First-principles data

a free-standing (011) film of 8 cation layers cut from polar orthorhombic (Pca21) Hf0.5Zr0.5O2, polar axis c, Hf and Zr in alternate planes, with 1 × (O replaced by NH) on each face per 37 Å² cell
functional: r²SCAN+rVV10
remark: not checked against measurements; it may have no barrier to the lower form; only metastable
average M–NH distance for NH bridging 3 metal centers on the P+ side: 2.30 Å
mean Bader charge on NH bonded to 3 cations at the positive polar face: -1.24 e
average M–O_2c bond length on the positive polar face: 2.00 Å
mean Bader partial charge on oxygen atoms bridging 2 cations at the face toward which the polarization points: -1.28 e
average M–O_3c bond length on the positive polar face: 2.12 Å
mean Bader partial charge on oxygen atoms bridging 3 cations at the face toward which the polarization points: -1.31 e